cubic MgS2(001) in Pa-3, cubic, 12.1 Å film | TM | electron affinity: 3.0 eV
trigonal B4P3As(11-20) in P3m1, trigonal, 4.8 Å film | DFT-PBEsol | electron affinity: 5.6 eV